Task: estimate the HISS result for an O vacancy with added 2 H near the interface of amorphous ZrO2 on amorphous Al2O3 (0.1 Å into the amorphous Al2O3 from interface 1) (remark: one site in one model; shallow levels aren't counted; the passivant doesn't stay bonded at the defect; includes a wider rearrangement of the stack).
Answer: preferred charge state for a Fermi level at the valence band top of amorphous ZrO2 4 e and thermodynamically stable charge state for EF at the a-ZrO2 CBM -1 e